In1 S8 Sb2 Y1 (No. 12) was studied in SevenNet-l3i5+D3(BJ) (machine-learned potential) (remark: doubtful: it relaxed to a cell whose proportions differ from the given one's by over 8%), where its shear modulus (VRH average) equals 20.24 GPa, its VRH Young's modulus equals 52.61 GPa, its maximum zone-centre vibrational frequency of the computational cell equals 310.6 cm^-1, its enthalpy of mixing ΔH_mix from the P2/m end members InSbS4 and YSbS4 equals 6.993 meV per atom and its Poisson's ratio (Voigt–Reuss–Hill average) equals 0.299.
Hf1 K2 Se1 Sn1 Te3 (No. 6) was studied in SevenNet-l3i5 (machine-learned potential), where its shear modulus (VRH average) equals 11.93 GPa, its VRH Young's modulus equals 30.34 GPa, its maximum zone-centre vibrational frequency of the computational cell equals 142.1 cm^-1, its enthalpy of mixing ΔH_mix from the P2/m end members K2SnHfSe4 and K2SnHfTe4 equals 0.959 meV per atom, its Poisson's ratio (Voigt–Reuss–Hill average) equals 0.272 and its polycrystalline P-wave velocity equals 2.716 km s⁻¹.